Computed values

Within DFT-HSE06, AlOF [#62] is found to have a formation energy of -3.33 eV/atom.
Within DFT-r2SCAN, KNaSO4 [#82] is found to have a density of 2.36 g/cm³ and a cohesive energy of 4.27 eV/atom.